DFT results

[r²SCAN] monoclinic ordered Mg2In0.5Ga0.5 (space group C2/m): EFG Vzz (In) = 6.89 ×10²¹ V/m², (Vxx − Vyy)/Vzz at the In site = 0.25, magnitude of e²qQ/h at the In site = 129 MHz, highest nuclear quadrupole resonance frequency of indium = 21.3 MHz, EFG Vzz (Ga) = 3.67 ×10²¹ V/m², (Vxx − Vyy)/Vzz at the Ga site = 0.97
[r²SCAN] tetragonal Ba2Ga3Al4Si (space group P-4m2): EFG Vzz (Ba) = 3.11 ×10²¹ V/m², (Vxx − Vyy)/Vzz at the Ba site = 0.47, magnitude of e²qQ/h at the Ba site = 17.8 MHz, highest nuclear quadrupole resonance frequency of barium = 9.20 MHz, EFG Vzz (Si) = -3.98 ×10²¹ V/m², (Vxx − Vyy)/Vzz at the Si site = 0.00
[r²SCAN] tetragonal Ca2Rh5B2Sb (space group P4/mbm): EFG Vzz (Ca) = 3.25 ×10²¹ V/m², (Vxx − Vyy)/Vzz at the Ca site = 0.79, magnitude of e²qQ/h at the Ca site = 3.21 MHz, highest nuclear quadrupole resonance frequency of calcium = 0.641 MHz, EFG Vzz (B) = -0.43 ×10²¹ V/m², (Vxx − Vyy)/Vzz at the B site = 0.77
[r²SCAN] TmRh3C (space group Pm-3m): EFG Vzz (Tm) = 0.00 ×10²¹ V/m², EFG Vzz (Rh) = 0.69 ×10²¹ V/m², (Vxx − Vyy)/Vzz at the Rh site = 0.00, EFG Vzz (C) = 0.00 ×10²¹ V/m²
[r²SCAN] HfZrTiNi2Pd2As4 (space group Pm): EFG Vzz (Hf) = -7.30 ×10²¹ V/m², (Vxx − Vyy)/Vzz at the Hf site = 0.55, magnitude of e²qQ/h at the Hf site = 595 MHz, highest nuclear quadrupole resonance frequency of hafnium = 123 MHz, EFG Vzz (Zr) = 5.34 ×10²¹ V/m², (Vxx − Vyy)/Vzz at the Zr site = 0.62
[r²SCAN+rVV10] orthorhombic YZnInTe3 (space group Pnma): EFG Vzz (In) = -1.68 ×10²¹ V/m², (Vxx − Vyy)/Vzz at the In site = 0.61, magnitude of e²qQ/h at the In site = 31.3 MHz, highest nuclear quadrupole resonance frequency of indium = 5.05 MHz
[r²SCAN+U+rVV10] monoclinic Fe2HBr8 (space group C2/m): EFG Vzz (Fe) = 4.22 ×10²¹ V/m², (Vxx − Vyy)/Vzz at the Fe site = 0.07, EFG Vzz (H) = 0.50 ×10²¹ V/m², (Vxx − Vyy)/Vzz at the H site = 0.28, magnitude of e²qQ/h at the H site = 0.035 MHz, highest nuclear quadrupole resonance frequency of hydrogen = 0.028 MHz
[r²SCAN] tetragonal Nb2NiPd (space group P4/mmm): EFG Vzz (Nb) = -2.15 ×10²¹ V/m², (Vxx − Vyy)/Vzz at the Nb site = 0.12, magnitude of e²qQ/h at the Nb site = 16.6 MHz, highest nuclear quadrupole resonance frequency of niobium = 2.77 MHz, EFG Vzz (Ni) = -1.42 ×10²¹ V/m², (Vxx − Vyy)/Vzz at the Ni site = 0.00
[r²SCAN+rVV10] monoclinic C12H12Br2CdN2 (space group C2/c): EFG Vzz (Br) = -14.5 ×10²¹ V/m², (Vxx − Vyy)/Vzz at the Br site = 0.66, magnitude of e²qQ/h at the Br site = 108 MHz, highest nuclear quadrupole resonance frequency of bromine = 57.8 MHz
[r²SCAN+rVV10] C12H16AgClN4O6 (space group P-421c): EFG Vzz (Ag) = -0.73 ×10²¹ V/m², (Vxx − Vyy)/Vzz at the Ag site = 0.00, EFG Vzz (N) = -5.72 ×10²¹ V/m², (Vxx − Vyy)/Vzz at the N site = 0.12, magnitude of e²qQ/h at the N site = 2.83 MHz, highest nuclear quadrupole resonance frequency of nitrogen = 2.20 MHz
[r²SCAN] tetragonal Ba2GdNbO6 (space group I4/m): EFG Vzz (Ba) = -5.61 ×10²¹ V/m², (Vxx − Vyy)/Vzz at the Ba site = 0.00, magnitude of e²qQ/h at the Ba site = 32.0 MHz, highest nuclear quadrupole resonance frequency of barium = 16.0 MHz, EFG Vzz (Gd) = -0.025 ×10²¹ V/m², (Vxx − Vyy)/Vzz at the Gd site = 0.00
[r²SCAN] tetragonal ScZrIr6 (space group P4/mmm): EFG Vzz (Sc) = 0.25 ×10²¹ V/m², (Vxx − Vyy)/Vzz at the Sc site = 0.00, magnitude of e²qQ/h at the Sc site = 1.31 MHz, highest nuclear quadrupole resonance frequency of scandium = 0.280 MHz, EFG Vzz (Zr) = -0.43 ×10²¹ V/m², (Vxx − Vyy)/Vzz at the Zr site = 0.00